DFT results

ordered Hg$_{0.5}$Zn$_{0.5}$S (Pm), neutral S monovacancy (site 5 of 6), 24-site supercell, all Δμ = 0 relative to the elemental phases by HSE06 hybrid DFT (remark: doubtful: it includes the strain energy of another functional's geometry) => formation energy 1.4 eV
AlCr (Fd-3m), neutral Cr monovacancy, 32-atom supercell, Cr-rich conditions by MS0 => formation energy 2.0 eV
Al$_{3}$As$_{8}$Ga$_{2}$In$_{3}$ (P222), neutral In monovacancy (site 2 of 3), 32-site supercell, all Δμ = 0 relative to the elemental phases by MACE-MPA-0+D3(BJ) (machine-learned potential) => formation energy 2.4 eV
Al$_{2}$GeMg$_{3}$O$_{8}$ (Cm), neutral O monovacancy (site 3 of 8), 28-site supercell, all Δμ = 0 relative to the elemental phases by DFT-LDA (remark: doubtful: it includes the strain energy of another functional's geometry) => formation energy 4.2 eV